Simulation summary

The oxygen–carbon complex (O_i–C_i) in elemental silicon-I (in its lowest form at each charge) was studied in HSE06, where its lowest principal value of the force dipole tensor at defect charge q = 0 (positive when it dilates the crystal) equals -1.4 eV, its middle principal value of the elastic dipole tensor P_ij at q = 0 (positive = expands the crystal) equals 6.2 eV and its largest principal value of the elastic dipole tensor in charge state 0 (positive for lattice expansion) equals 23.5 eV.
Within LC-ωPBE-D3(BJ)/SMD//B3LYP-D4 with no outer waters, the aqueous conversion of [In(C2H7NO)2(H2O)2]³⁺ (distorted octahedral, singlet, ligand bound by 2 alcohol OH and 2 amine N, protonated at coordinated alcohol O ×2) to [In(C2H7NO)2(H2O)3]³⁺ (octahedral, singlet, ligand bound by 1 alcohol OH and 2 amine N, protonated at alcohol O and coordinated alcohol O) (balanced by liquid water; ligand, in any protonation state: ethanolamine) (remark: not checked against measurements) is found to have a ΔG°(25 °C) of 15.2 kJ mol⁻¹.